First-principles data

crystal; symmetry; system; theory; electron work function [eV]
TiGeSi; F222; (110) surface, 8.4 Å film; GGA-PBEsol; 4.06